Formula; Space group; Case; Functional; Remark; Effective mass of electrons [m_0]
Li2TaNbO6; R-3; -; GGA-PBE; -; 0.63
Zr2Se3S; -; sheet, -3% biaxial strain in its plane; GFN1-xTB (tight binding); doubtful; 2.36
MgCl2; P42/mnm; +1% biaxial strain in the (001) plane; SCAN; -; 0.39
Ge4S2SeTe; Pm; -; GLLB-SC; -; 0.51
MgCaAl4O8; F-43m; -; GGA-PBEsol; -; 0.36
ordered Sn0.25Ge0.75Se; Pm, monoclinic; -3.6% uniaxial strain along [010]; LDA; doubtful: the result may have an error that comes from the set-up or the analysis; 0.46
ZnSnBr6; -; two-dimensional (2D) nanosheet, +1% biaxial strain in its plane; RPBE+D3; doubtful: the differences between the cells may be largely numerical noise or rounding; 1.20
rock-salt CsBr; Fm-3m, cubic; -; revPBE; -; 0.38
Hf2GeO6; Immm; -; GGA-PBEsol; -; 0.49
Ga2B2N3As; Pmm2; -; r2SCAN+rVV10; -; 0.36
ordered Cd0.2Zn0.8S0.2Se0.8; Imm2, orthorhombic; -; GGA-PBEsol; -; 0.10
ordered BiBr0.5I0.5Cl2; -; two-dimensional (2D) nanosheet, +1% biaxial strain in its plane; RPBE; -; 0.77
ScGe2SbS5; P3m1, trigonal; -; LDA; -; 0.75
Zn4GeSiO8; I-4; -; GGA-PBEsol; -; 0.29
ordered Mg0.25Cd0.375Zn0.375O; P3m1, trigonal; +2.4% biaxial strain in the (11-20) plane; GGA-PBEsol; doubtful: the gap is so narrow that the bands may be inverted; 0.11
BaZrO3; I4/m, tetragonal; -; GGA-PBE; -; 1.43